Calculated properties

1. Ba2Pt6SiSb (C2/m): r2SCAN permittivity at 633 nm (ε1) 0.23, permittivity at 633 nm (ε2) 21
2. thallium zinc indium bromide TlZnInBr4 (P21/m): r2SCAN+rVV10 energy of formation -0.92 eV/atom
3. Zr4C3As (P63/mmc): r2SCAN mean interband ε2 from 800 to 2500 nm 23
4. cesium rubidium manganese hydride CsRb2MnH6 (Fm-3m): r2SCAN site moments (Mn) 1.76 μB
5. MnCo (R-3m): r2SCAN plasma frequency 4.15 eV, rms Fermi velocity 3.20 ×10⁵ m/s, resistivity times mean free path 10.7 ×10⁻¹⁶ Ω m², lowest plasma frequency 1.91 eV, highest plasma frequency 4.90 eV, resistivity times mean free path along best axis 7.77 ×10⁻¹⁶ Ω m²
6. Rb4Nb2Si8O23 (P-1): r2SCAN electron density of states mass 14 m_e, effective density of conduction states at 300 K 1.4e+21 per cm³, distance to the next conduction band 0.00 eV, hole mass 17 m_e, hole density of states mass 8.8 m_e, effective density of valence states at 300 K 6.5e+20 per cm³
7. dimolybdenum nitride (Mo2N) (Pmm2): r2SCAN (remark: metallic, and in good metals electrons carry most of the heat) bulk over shear modulus 4.43, longitudinal sound speed 6.62 km/s, transverse sound speed 2.76 km/s, mean sound speed 3.12 km/s, Debye temperature 406 K, minimum lattice thermal conductivity 1.3 W/(m K)
8. silver zinc palladium fluoride AgZnPdF6 (C2/c): r2SCAN nearest neighbours (Zn–F) 1.97 Å, nearest neighbours (Pd–F) 1.98 Å, nearest neighbours (Ag–F) 2.32 Å
9. NiSnF6·6H2O (R-3): r2SCAN+U+rVV10 sizes of spin moments (with spin-orbit coupling, Ni) 1.75 μB, net spin moment (with spin-orbit coupling) 2.00 μB per formula unit
10. BaCa2YPd (P4/mmm): r2SCAN elastic constant (C11) 47.9 GPa, elastic constant (C12) 17.1 GPa, elastic constant (C13) 18.0 GPa, elastic constant (C33) 66.8 GPa, elastic constant (C44) 15.9 GPa, elastic constant (C66) 10.3 GPa
11. intermetallic Zr2Nb3W (R-3m): r2SCAN states at the Fermi level per eV per atom of its element (Zr 4d) 1.49, states at the Fermi level per eV per atom of its element (Nb 4d) 1.34, states at the Fermi level per eV per atom of its element (W 5d) 0.75
12. AlCl3 (C2/m): r2SCAN+rVV10 hole mass (at 3° from [101]) 1.2 m_e, hole mass (along b) 2.4 m_e, hole mass (along [10−1]) 3.5 m_e
13. C14H14N2O (P-1): r2SCAN+rVV10 electron mass (along a) 3.3 m_e, electron mass (at 13° from the normal to the ac plane) 10 m_e
14. intermetallic HfV4Mo (F-43m): r2SCAN nearest neighbours (V–V) 2.51 Å, nearest neighbours (Hf–V) 2.95 Å, nearest neighbours (V–Mo) 2.95 Å
15. C18H16N6 (P21/c): r2SCAN+rVV10 hole mass (at 4° from the normal to the bc plane) 8.7 m_e, hole mass (at 4° from c) 35 m_e
16. BeAlB (F-43m): r2SCAN colour CIELAB (L*) 65, colour CIELAB (a*) 0.00, colour CIELAB (b*) -5, colour CIELAB (C*) 5
17. LaRh2Ga5 (Immm): r2SCAN plasma frequency 4.72 eV, rms Fermi velocity 6.31 ×10⁵ m/s, resistivity times mean free path 14.6 ×10⁻¹⁶ Ω m², lowest plasma frequency 3.83 eV, highest plasma frequency 5.26 eV, resistivity times mean free path along best axis 12.1 ×10⁻¹⁶ Ω m²
18. Zr4C2PS (P-6m2): r2SCAN mean interband ε2 from 800 to 2500 nm 21
19. intermetallic Sc2Cu (Cmcm): r2SCAN states at the Fermi level per eV per atom of its element (Sc 3d) 1.11, states at the Fermi level per eV per atom of its element (Cu 3d) 0.13
20. calcium cobalt hafnium oxide Ca2CoHfO6 (P21/c): r2SCAN+U elastic constant (C44) 103 GPa, elastic constant (C55) 88.8 GPa, elastic constant (C66) 102 GPa, elastic constant (C15) -1.1 GPa, elastic constant (C25) 4.1 GPa, elastic constant (C35) -2.7 GPa
21. ScFeP (P-62m): r2SCAN energy of formation -1.02 eV/atom
22. C12H16F4O4 (P-1): r2SCAN+rVV10 mean Bader charge (C) 0.54 e, mean Bader charge (H) 0.06 e, mean Bader charge (O) -1.19 e, mean Bader charge (F) -0.68 e
23. protactinium bromide PaBr3 (P-1): r2SCAN+rVV10 volume 34.1 Å³/atom
24. calcium nitride fluoride (Ca2NF) (R3m): r2SCAN distance to the next valence band 0.00 eV